Simulation summary

Compound; Symmetry; Method; Volume [Å³ per atom]
W8Mo; I4/mmm; r2SCAN meta-GGA; 15.9
KCuFeBr5; P1; r2SCAN+U+rVV10; 28.9
Y3Mn2Ge7; Cmmm; r2SCAN meta-GGA; 19.3
CoReF6; R-3; r2SCAN+U; 13.0
PtCu2Sn4; R-3m; r2SCAN meta-GGA; 20.4
RbAcCr2O8; P-3m1; r2SCAN meta-GGA; 20.5
Sr2TeBrCl; C2/m; r2SCAN+rVV10; 38.0
Ca4BiAsN; I4mm; r2SCAN+rVV10; 24.8
Y3Co7Ni2; R-3m; r2SCAN meta-GGA; 14.5
CsAgPaSe3; Cmcm; r2SCAN+rVV10; 30.4
LiSr2Si3; Fddd; r2SCAN meta-GGA; 24.0
V2WCr; F-43m; r2SCAN meta-GGA; 13.4